Computed values

crystal	method	remark	adsorption Gibbs free energy ΔG<sub>ads</sub>(T, p) at T = 200 °C and p = 10 Pa, harmonic approximation [eV]	adsorption Gibbs free energy ΔG<sub>ads</sub>(T, p) at T = 300 °C and p = 10 Pa, harmonic approximation [eV]	adsorption Gibbs free energy ΔG<sub>ads</sub>(T, p) at T = 400 °C and p = 10 Pa, harmonic approximation [eV]
PH<sub>3</sub> on Al-terminated NiAl(100)	r2SCAN+rVV10//rev-vdW-DF2	the same calculation in rev-vdW-DF2 missed its lab check on binding energies	0.15	0.37	0.59